Formula, Symmetry, Theory, Electronic density of states near the Fermi level (within about 0.4 eV) [states/eV per atom]
ordered TlOCl₀.₅I₀.₅, "Pmm2, #25", DFT (LDA), 0.176